Simulation summary

rutile TiO2 with 2 Y for Ti and 1 O vacancy in 8 formula units, lowest arrangement found, (101) film clamped to the lattice of IrO2, space group P1, the ideal rutile cell's axes by PBEsol (remark: not checked against measurements; the rutile cell is partly reconstructed) -> a 4.663 Å, b lattice parameter 4.481 Å, c-axis length 3.211 Å, volume per formula unit 33.19 Å³, maximum lattice angle deviation from 90° 7.4 degrees
amorphous ternary oxide containing indium and zinc in a mole ratio of 1 to 1, In atom (bonded to 6 O at 2.15 to 2.31 Å), defect-free, quenched sample 4 by HSE06 on r²SCAN geometries (remark: such values missed their lab check, which had only other elements; a learned potential made the glass) -> ¹¹⁵In NQCC (C_Q) 110 MHz
amorphous In-Ga-Zn-O (In:Ga:Zn = 2:1:2), O atom (bonded to 2 In and 2 Zn; 3.31 Å from the defect) at an O vacancy (charge +2; the missing O was bonded to 2 In and 1 Zn; nearest metals In at 2.1 Å, In at 2.4 Å, Zn at 2.7 Å, Ga at 3.1 Å and Zn at 3.4 Å) by HSE06 on r²SCAN geometries (remark: such values missed their lab check; a learned potential made the glass) -> electric quadrupole coupling constant C_Q of the O-17 nucleus -4.78 MHz
CuAu-ordered Ga0.5Al0.5As, tellurium substitutional on arsenic, an ordered alloy by HSE06 + a hydrogenic model with r²SCAN's band mass (remark: not converged with the cell's size; this method missed its lab check) -> transition level ε(+/0) measured from the VBM 1.83 eV, transition level ε(+/0) measured down from the CBM 0.02 eV
germanium at the Σ9 (221)[1-10] symmetric tilt grain boundary in fcc copper, substituting on the most open Cu site, one solute atom per 0.77 nm² by r2SCAN (remark: this method missed its lab check) -> ΔE_seg (bulk Cu substitutional reference, negative = exothermic segregation) -0.11 eV
gaseous ZnMe(SMe) by PBE0-D3(BJ) -> molecular dipole moment 1.77 D, ε_HOMO -6.53 eV, calculated ε_LUMO − ε_HOMO 5.85 eV, vibrational zero-point energy 195.1 kJ mol⁻¹, standard molar entropy at 298 K 359 J/(mol K), wavenumber of the strongest IR-active mode in the harmonic approximation 695 cm^-1
the intermediate in the aqueous cleavage of the Si-N bond of SiH3-NHSiH3 (a cluster model of hydrogen-rich nitride or polysilazane) by HF2⁻, 3 further explicit waters, etchant at 1 mol/L, associative path; at this point: adduct by B3LYP-D4/C-PCM -> Si(central)–N(leaving) bond length 2.142 Å, Si–F distance to the incoming group 1.716 Å, angle between the newly formed bond and the leaving-group bond 179 degrees
amorphous SiO2 with 4.1×10¹⁴ OH/cm², TaCl5 adsorbed, 1.45 nm² cell, gas at 10 Pa by transition-state theory on rev-vdW-DF2//r²SCAN+rVV10 (remark: not checked against measurements; one patch of a glass that a learned potential made; the slab has a lower form) -> log10 of the equilibrium fractional coverage by the intact molecule at 250 °C, ignoring reactions -4.8
free-standing 2H-MoTe2 monolayer with Nb at the Mo site by r²SCAN+rVV10 (remark: not checked against measurements) -> neutral-defect formation energy versus bcc Nb and bcc Mo -0.55 eV
gaseous IrCl3, name: iridium trichloride by ωB97M-V//ωB97X-D3(BJ) -> singlet energy relative to the triplet (without ZPE) 0.22 eV
isolated MgO(110) slab of 10 cation planes built from the B1 (Fm-3m) phase, at -2% biaxial strain, bare by HSE06 on r²SCAN+rVV10 geometries (remark: this method missed its lab check; the k-mesh can miss a band edge) -> ionisation energy I from bulk Ev (mean of top and bottom faces) 6.22 eV
sapphire (aluminum oxide), pair made of a carbon substitutional on aluminum and an aluminum vacancy defect, charge -2, C3 symmetry, local vibrational mode: the highest of 2, 2-fold degenerate by r2SCAN (remark: its lab check passed, but had no case like this) -> harmonic frequency ω 1473 cm^-1, wavenumber ν̃ in the harmonic approximation from the smaller displacement set of the XC functional comparison 1475 cm^-1, vibrational frequency in the harmonic approximation with the defect's C labelled as ¹³C rather than ¹²C 1430 cm^-1
gaseous TiCp(OtBu)3 by PBE0-D3(BJ) -> shortest centre–ligand Ti–C bond length 2.394 Å, longest Ti–C coordination distance at the Ti center 2.423 Å, shortest centre–ligand Ti–O bond length 1.786 Å, longest Ti–O coordination distance at the Ti center 1.813 Å, intrinsic atomic orbital partial charge on the central titanium 1.43 e, Bader charge of the central Ti atom 2.21 e
freestanding 2H-phase WSe2 monolayer with one Se atom replaced by N under 2% in-plane biaxial tension by HSE06 (remark: such sites, shapes and spins missed their lab check) -> total spin magnetization for charge state +1 0.0 μB, N–W bond length to the nearest neighbor (q = +1) 1.98 Å, Bader charge on N (q = +1) -1.29 e, total spin magnetization for charge state 0 1 μB, N–W bond length to the nearest neighbor (q = 0) 2.00 Å, Bader charge on N (q = 0) -1.29 e
a Ge dangling bond (backed by two Ge and one O) near the interface of HfO2 on Ge(001), 0.4 Å into the Ge from interface 2, the lower (001) face of Ge against HfO2, total charge +1, reaction: Ge-H + H on an anion → bare Ge + H2 by r²SCAN + harmonic transition-state theory (remark: one path at one site in one model; only H's modes are counted; no tunnelling; not checked against measurements) -> forward kinetic isotope effect, kH/kD, at 125 °C 2.0, forward kinetic isotope effect, kH/kD, at 400 °C 1.6
the gas-phase dissociative electron attachment e⁻ + CrF → Cr + F⁻ by CCSD(T)//ωB97X-D3(BJ) (remark: not checked against measurements) -> reaction threshold energy from thermochemistry at 0 K 1.69 eV
TiN(100) (clean surface), reaction [C4H9S]* + MoOCl4 → Cl* + [C4H9S]MoOCl3 at a full inhibitor layer of butanethiol (bound by BuSH → C4H9S* + ½ H2; 5.6 per nm²), 1.78 nm² cell by optB88-vdW//r²SCAN+rVV10 (remark: not checked against measurements; other bonds change too; the reference layer relaxed to a lower form) -> ΔE_rxn (separated reactants → separated products) 1.32 eV
vasilite (Pd16S7), r2SCAN structure by LAK -> ⟨vF⟩ 1.86 ×10⁵ m/s
a Si vacancy near the interface of pseudomorphic Si0.5Ge0.5 on Si(001), 2.0 Å into the Si from interface 1, at a site bonded to 4 Si, Fermi level at the VBM of Si0.5Ge0.5, against Si by HSE06 (remark: one site in one model; a nearby site is lower; a lower state of another sort isn't counted; not checked against measurements) -> formation energy, charge state +2 4.90 eV, formation energy, charge state +1 4.48 eV, formation energy, charge state 0 4.18 eV, formation energy, charge state -1 4.41 eV
the aqueous equilibrium [Pt(H2O)4]²⁺ + NH3 ⇌ [Pt(NH3)(H2O)3]²⁺ + H2O by r²SCAN-D4/SMD//B3LYP-D4 with no outer waters (remark: the same calculation in ωB97M-V/SMD missed its lab check; the method's mean absolute error on like measurements is 8.8 log units) -> base-10 logarithm of the binding constant K at 25 °C 17.3
HfCp2Me2 adsorbed on bare β-Mo2N(001), coverage 0.69 per nm², intact by r²SCAN+rVV10 (remark: partly dissociated, with a bond stretched by over 18%; the surface is metastable, as it has a lower form) -> net Bader charge of the adsorbate -1.11 e, adsorption-induced work function change -0.40 eV
ruthenium aluminide (RuAl) [Pm-3m, cubic], Mo substituting for Al at the (110) antiphase boundary, with a shift of 1/2[1-11], after sliding sideways from the ideal structure by r2SCAN (remark: not checked against measurements) -> E_seg at the site nearest the fault plane, negative for binding 0.130 eV, E_seg at the most stable site near the fault, negative for binding 0.021 eV
gas-phase dissociative ionization e⁻ + SnEt2Cl → SnEtCl⁺ + C2H5 + 2 e⁻ by PBE0-D3(BJ)//ωB97X-D3(BJ) (remark: not checked against measurements) -> reaction threshold energy from thermochemistry at 0 K 9.24 eV
P21/c monoclinic phase of HfO2 with Ba dopants on 6.25% of cation sites and Mo co-dopants on 6.25%, stress-free, one quasi-random Hf28Ba2Mo2O64 cell by LDA (remark: not checked against measurements) -> calculated electronic band gap (counting any defect levels) 1.5 eV